When a (100)-oriented Ba3 Ca1 O9 Sb2 surface (C2/c, No. 15) (terminated by 2 O, with O beneath, from the bulk band edges) is calculated with HSE, the valence band maximum below the vacuum level is 7.2 eV.